Calculated properties

* hydrogenated amorphous silicon carbonitride (a-SiCN:H, 39 at.% H, Si36N22C28H54 cell), reaction Si-N + HCl → Si-Cl + H-N of one molecule with one Si-N bond, at one 1.77 Å bond picked as typical, with the attacked Si bonded to 3 N and 1 C, and the leaving N to 3 Si at angles of 118° and 122° to the bond, at the transition state: r2SCAN+rVV10 (remark: the glass is a bond-switching model; the highest of 2 saddles) Bader charge of the attacked Si 2.85 e, Bader charge of the leaving N -1.97 e, Bader charge of the molecule's Cl -0.76 e, Bader charge of the transferred H 0.44 e
* hydrogenated amorphous silicon carbide (a-SiC:H, 42 at.% H, Si40C44H60 cell), reaction Si-H + H2O → Si-OH + H2 of one molecule with one Si-H bond, at one 1.48 Å bond picked as typical, with the attacked Si bonded to H at 1.48, C at 1.87, C at 1.89 and C at 1.90 Å, and the leaving H to 1 Si, before the molecule comes: r2SCAN+rVV10 (remark: the glass is a bond-switching model) Bader charge of the attacked Si 2.72 e, Bader charge of the leaving H -0.67 e